r2SCAN predicts that a Zn atom (bonded to 4 O; 2.80 Å from the defect) at an O vacancy (charge 0; the missing O was bonded to 2 In and 1 Zn; nearest metals In at 2.1 Å, In at 2.2 Å, Zn at 2.5 Å, Zn at 2.8 Å and Zn at 3.6 Å) in amorphous InGaZnO4 of low density (4.75 g/cm³) (remark: not checked against measurements; a learned potential made the glass; with the core hole its sign may differ) has an initial-state Zn 1s core-level shift (CLS) from the mean Zn binding energy in the defect-free film of 0.32 eV and a change in the atom's initial-state Zn 1s binding energy on introducing the defect of -0.33 eV.